compound, case, functional, outward displacement of the Al atom [Å]
"Al2O3(0001) (α phase, bare surface)", "top Al atom (originally bonded to 3 O) carrying 1 acnac (the surface has 1 H on its O atoms; acnac = 4-iminopent-2-en-2-olate), cell area 1.37 nm²", r2SCAN+rVV10, 0.41